Zr3NbCo8 in R3m
functional: DFT-r2SCAN
cell parameter a: 4.808 Å
lattice parameter c: 23.57 Å

ordered In0.25Ga0.5Al0.25Sb in I-4, Ge-on-Al substitution, 1 in 4
functional: DFT-r2SCAN
cell parameter a: 6.285 Å
lattice parameter c: 12.45 Å
⟨d⟩ from the doped site to its 4 NNs: 2.731 Å
relative change in volume per atom: 0.703 %

Hf3Zr2Nb2N7 in R3m
functional: DFT-PBEsol
cell parameter a: 3.169 Å
lattice parameter c: 54.35 Å

Ir3Rh5Co8 in P3m1
functional: DFT-r2SCAN
cell parameter a: 2.639 Å
lattice parameter c: 33.51 Å